Simulation summary

a-InGaZnO4 at a low density of 5.24 g/cm³, H atom (neighbours Zn at 1.83 Å (which has 4 O), In at 1.90 Å (5 O); nearest O at 2.44 and 2.60 Å) at interstitial H (charge -1; as H on metal; nearest metals Zn at 1.8 Å, In at 1.9 Å, Zn at 2.7 Å, Ga at 2.7 Å and In at 2.8 Å); HSE06 on r2SCAN geometries (remark: such values missed their lab check, which had only other elements; a learned potential made the glass; usually not the lowest form at this charge; includes a lasting rearrangement of the glass; the sign means little, as η is near 1); ²H quadrupolar coupling constant (C_Q): -0.030 MHz; electric-field-gradient (EFG) asymmetry η: 0.95